DFT results

An O atom (neighbours Ga at 1.86 Å (which has 4 O), Ga at 1.90 Å (4 O), Ga at 1.92 Å (4 O); 3.82 Å from the defect) at an O vacancy (charge +2; the missing O was bonded to 1 In and 2 Ga; nearest metals In at 1.9 Å, Ga at 2.0 Å, Ga at 2.6 Å, Ga at 2.7 Å and In at 3.3 Å) in amorphous In-Ga-O with In:Ga = 1:5 (1 eV broadening, energies calibrated against the measured ZnO peak) was studied in LAK with a full core hole on r2SCAN geometries (remark: not checked against measurements; a learned potential made the glass; includes a lasting rearrangement of the glass), where its peak cross-section of the O K-edge absorption (1st of 2 peaks) equals 1.38 Mb and its peak cross-section of the O K-edge absorption (2nd of 2 peaks) equals 0.85 Mb.
Within LAK with a full core hole on r2SCAN geometries, an O atom (of a hydroxyl; neighbours Ga at 1.94 Å (which has 4 O), Zn at 2.04 Å (4 O); H at 0.970 Å; 0.97 Å from the defect) at interstitial H (charge +1; as a hydroxyl; nearest metals Ga at 2.5 Å, Zn at 2.5 Å, In at 3.0 Å, Ga at 3.4 Å and In at 3.4 Å) in a-In–Ga–Zn–O with cation ratio In:Ga:Zn = 1:4:1 (1 eV broadening, energies calibrated against the measured ZnO peak) (remark: not checked against measurements; a learned potential made the glass) is found to have a peak cross-section of the O K-edge absorption (the only peak) of 1.59 Mb.
An O atom (neighbours Ga at 1.88 Å (which has 5 O), Ga at 2.02 Å (6 O), In at 2.17 Å (6 O), In at 2.33 Å (6 O); 2.68 Å from the defect) at an O vacancy (charge +2; the missing O was bonded to 1 In and 2 Ga; nearest metals Ga at 2.1 Å, In at 2.1 Å, Ga at 2.2 Å, Ga at 2.6 Å and Ga at 3.4 Å) in amorphous In-Ga-O with In:Ga = 1:2 (1 eV broadening, energies calibrated against the measured ZnO peak) was studied in r2SCAN with a full core hole (remark: not checked against measurements; a learned potential made the glass; includes a lasting rearrangement of the glass), where its peak cross-section of the O K-edge absorption (1st of 3 peaks) equals 1.13 Mb, its peak cross-section of the O K-edge absorption (2nd of 3 peaks) equals 0.63 Mb and its peak cross-section of the O K-edge absorption (3rd of 3 peaks) equals 0.65 Mb.
Within LAK with a full core hole on r2SCAN geometries, an O atom (neighbours Ga at 1.87 Å (which has 4 O), Ga at 1.92 Å (4 O), Ga at 1.92 Å (4 O); 2.08 Å from the defect) at an O vacancy (charge +2; the missing O was bonded to 4 Ga; nearest metals Ga at 2.0 Å, Ga at 2.1 Å, Ga at 2.3 Å, Ga at 2.4 Å and Ga at 3.6 Å) in amorphous Ga-Zn-O with Ga:Zn = 5:1 (1 eV broadening, energies calibrated against the measured ZnO peak) (remark: not checked against measurements; a learned potential made the glass) is found to have a peak cross-section of the O K-edge absorption (the only peak) of 1.50 Mb.
Within r2SCAN with half a core hole, an O atom (neighbours Zn at 1.97 Å (which has 4 O), Zn at 1.97 Å (4 O), In at 2.17 Å (6 O), In at 2.30 Å (6 O)) in amorphous In-Zn-O with In:Zn = 2:1 (defect-free, melt-quenched sample 2, broadened by 1 eV, energy scale aligned to the experimental peak of ZnO) (remark: not checked against measurements; a learned potential made the glass) is found to have a peak cross-section of the O K-edge absorption (1st of 3 peaks) of 1.32 Mb, a peak cross-section of the O K-edge absorption (2nd of 3 peaks) of 0.87 Mb and a peak cross-section of the O K-edge absorption (3rd of 3 peaks) of 0.51 Mb.
An O atom (neighbours Ga at 1.85 Å (which has 4 O), In at 2.12 Å (5 O), In at 2.14 Å (7 O)) in amorphous In-Ga-O with In:Ga = 3:1 (defect-free, melt-quenched sample 5, broadened by 1 eV, energy scale aligned to the experimental peak of ZnO) was studied in LAK with a full core hole on r2SCAN geometries (remark: not checked against measurements; a learned potential made the glass), where its peak cross-section of the O K-edge absorption (1st of 3 peaks) equals 1.06 Mb, its peak cross-section of the O K-edge absorption (2nd of 3 peaks) equals 0.70 Mb and its peak cross-section of the O K-edge absorption (3rd of 3 peaks) equals 0.64 Mb.
Within r2SCAN with half a core hole, an O atom (of a hydroxyl; neighbours In at 2.23 Å (which has 6 O), In at 2.24 Å (6 O), Zn at 2.34 Å (6 O); H at 0.974 Å; 0.97 Å from the defect) at interstitial H (charge +1; as a hydroxyl; nearest metals In at 2.4 Å, Zn at 2.5 Å, Zn at 2.6 Å, In at 2.6 Å and In at 2.6 Å) in a-In–Ga–Zn–O with cation ratio In:Ga:Zn = 3:1:1 (1 eV broadening, energies calibrated against the measured ZnO peak) (remark: not checked against measurements; a learned potential made the glass) is found to have a peak cross-section of the O K-edge absorption (1st of 2 peaks) of 1.00 Mb and a peak cross-section of the O K-edge absorption (2nd of 2 peaks) of 1.44 Mb.
Within r2SCAN with half a core hole, an O atom (neighbours In at 2.06 Å (which has 5 O), In at 2.10 Å (5 O), In at 2.18 Å (5 O)) in amorphous In-Zn-O with In:Zn = 5:1 (defect-free, melt-quenched sample 2, broadened by 1 eV, energy scale aligned to the experimental peak of ZnO) (remark: not checked against measurements; a learned potential made the glass) is found to have a peak cross-section of the O K-edge absorption (1st of 3 peaks) of 0.92 Mb, a peak cross-section of the O K-edge absorption (2nd of 3 peaks) of 0.89 Mb and a peak cross-section of the O K-edge absorption (3rd of 3 peaks) of 0.61 Mb.
The mean spectrum of 8 random O atoms in amorphous In-Ga-Zn oxide (In:Ga:Zn = 3:2:1) (defect-free, quenched sample 1, 1 eV broadening, energy scale calibrated to ZnO's measured peak) was studied in r2SCAN with half a core hole (remark: not checked against measurements; a learned potential made the glass), where its peak cross-section of the O K-edge absorption (1st of 2 peaks) equals 0.81 Mb and its peak cross-section of the O K-edge absorption (2nd of 2 peaks) equals 0.87 Mb.
Within LAK with a full core hole on r2SCAN geometries, an O atom (neighbours Ga at 1.89 Å (which has 4 O), Zn at 2.01 Å (4 O), Zn at 2.03 Å (5 O), In at 2.12 Å (6 O)) in a-In–Ga–Zn–O with cation ratio In:Ga:Zn = 1:1:2 (defect-free, melt-quenched sample 6, broadened by 1 eV, energy scale aligned to the experimental peak of ZnO) (remark: not checked against measurements; a learned potential made the glass) is found to have a peak cross-section of the O K-edge absorption (1st of 2 peaks) of 1.11 Mb and a peak cross-section of the O K-edge absorption (2nd of 2 peaks) of 0.50 Mb.
An O atom (neighbours Ga at 1.87 Å (which has 4 O), Zn at 2.07 Å (5 O), In at 2.18 Å (5 O), In at 2.18 Å (6 O)) in a-In–Ga–Zn–O with cation ratio In:Ga:Zn = 10:1:1 (defect-free, melt-quenched sample 5, broadened by 1 eV, energy scale aligned to the experimental peak of ZnO) was studied in LAK with a full core hole on r2SCAN geometries (remark: not checked against measurements; a learned potential made the glass), where its peak cross-section of the O K-edge absorption (1st of 3 peaks) equals 1.16 Mb, its peak cross-section of the O K-edge absorption (2nd of 3 peaks) equals 0.38 Mb and its peak cross-section of the O K-edge absorption (3rd of 3 peaks) equals 0.40 Mb.
Within r2SCAN with half a core hole, an O atom (neighbours Zn at 1.91 Å (which has 5 O), Zn at 1.95 Å (5 O), In at 2.19 Å (6 O), In at 2.49 Å (5 O)) in reduced-density amorphous InGaZnO₄ (ρ = 5.53 g cm⁻³) (defect-free, melt-quenched sample 7, broadened by 1 eV, energy scale aligned to the experimental peak of ZnO) (remark: not checked against measurements; a learned potential made the glass) is found to have a peak cross-section of the O K-edge absorption (1st of 4 peaks) of 0.89 Mb, a peak cross-section of the O K-edge absorption (2nd of 4 peaks) of 1.00 Mb, a peak cross-section of the O K-edge absorption (3rd of 4 peaks) of 0.65 Mb and a peak cross-section of the O K-edge absorption (4th of 4 peaks) of 0.45 Mb.